| crystal | method | result |
|---|---|---|
| CH₃CO/NiSi(111) with mixed Ni/Si termination | rev-vdW-DF2 | d(C_ads–Si_surf), shortest 1.96 Å; d(O_ads–Si_surf), shortest 1.70 Å; r(C–H) within the adsorbate 1.10 Å; C-C bond length of the adsorbed species 1.51 Å; r(C–O) within the adsorbate 1.45 Å |
| C₂H₄(ads) on TiSi₂(021) (C49 structure, Si termination, a < c < b) | rev-vdW-DF2 | d(C_ads–Si_surf), shortest 1.95 Å; length of the longest C-H bond within the adsorbed species 1.12 Å; C-C bond length of the adsorbed species 1.56 Å |
| SiCl₃CH₂CHCH₂/CoSi₂(110) with mixed Co/Si termination | rev-vdW-DF2 | d(C_ads–Si_surf), shortest 1.92 Å; d(Cl_ads–Co_surf), shortest 2.63 Å; d_max(C-C) within the adsorbate 1.54 Å; r(C–Si) within the adsorbate 1.87 Å; length of the longest Si-Cl bond within the adsorbed species 2.09 Å |